adsorbed MoCl5 on Si(110):H with every surface Si site bearing one H (adsorbed without dissociation, 0.80/nm²) was studied in r2SCAN+rVV10 (remark: the gap nearly closes, so it's sensitive to the cell and method), where its minimum non-bonding separation of adsorbate Mo from surface H equals 2.94 Å and its maximum adsorption-induced Mo–Cl bond length change equals 0.077 Å.